First-principles data

* Sc-Nb-Co compound ScNb₃Co₈ in R3m, lattice fixed to that of ScZr₃Co₈: DFT (PBEsol) net moment 0.23 μB per atom